DFT results

| compound | system | functional | remark | result |
|---|---|---|---|---|
| Cu(111) (clean surface) | H2O adsorbed on a full inhibitor layer of pyrrole (bound by pyrrole → C4H4N* + ½ H2; 4.0 per nm²), 1.48 nm² surface unit cell | r2SCAN+rVV10 | includes a rearrangement of the surface | adsorption-induced change in cell dipole moment, positive with the positive end outward 0.15 e Å; work function change ΔΦ on adsorption -0.18 eV; zero-point energy (ZPE) contribution to the adsorption energy 0.10 eV; entropy change on adsorption (harmonic approximation, 250 °C, 1 bar) -155 J/(mol K) |
| a-SiO$_{2}$ (4.1 OH/nm²) | TiBr4 adsorbed, 1.45 nm² surface unit cell | r2SCAN+rVV10 | one patch of a glass that a learned potential made; the reference surface relaxed to a lower form; the slab has a lower form | adsorption-induced change in cell dipole moment, positive with the positive end outward -0.38 e Å; zero-point energy (ZPE) contribution to the adsorption energy 0.01 eV; entropy change on adsorption (harmonic approximation, 250 °C, 1 bar) -183 J/(mol K) |